DFT results

We ran r2SCAN+rVV10 on the band of the torsion of OH bonded to Ga (mixed with the skeletal bend at NH bonded to three Ga; 6 modes per cell) on GaN(10-10) with OH and H coadsorbed one per site on all first-layer Ga and N atoms respectively (1.0 nm² cell) (remark: less sure, as it couples to atoms that were held) and found that its harmonic wavenumber (intensity-weighted mean) is 496 cm-1 and its harmonic wavenumber with D in place of H is 420 cm-1.

When Ni(CH2CHCH2)Cp adsorbed on Al/Ni-terminated NiAl(110) precovered with 0.6 Ni(Cp) per nm² (1.64 nm² cell) is calculated with optB88-vdW//rev-vdW-DF2 (remark: the same calculation in rev-vdW-DF2 missed its lab check on clean surfaces), the formation energy (against Ni(CH2CHCH2)Cp(g)) is -0.87 eV.

We ran CCSD(T)//ωB97X-D3(BJ) on the gas-phase ion-pair formation e⁻ + SbH2(NEtMe) → SbH2⁻ + NEtMe⁺ (rearranged) + e⁻ (remark: not checked against measurements) and found that its thermochemical threshold energy at 0 K is 5.94 eV.

We ran HSE06 ΔSCF on r2SCAN geometries on interstitial H neighboring N replacing O (H(i)–N(O)) in monoclinic hafnium oxide in P2_1/c, No. 14 (charge 0, on the O site with 3 Hf at 2.04 to 2.14 Å, atom: O with 4 Hf at 2.12 to 2.28 Å and 1 N at 2.58 Å, 2.6 Å from the defect) (remark: such values missed their lab check) and found that its core-level O 1s binding-energy shift (relative to the same site in the perfect crystal) is -0.15 eV and its core-level O 1s binding-energy shift (relative to the mean over O's sites in the perfect crystal) is 0.11 eV.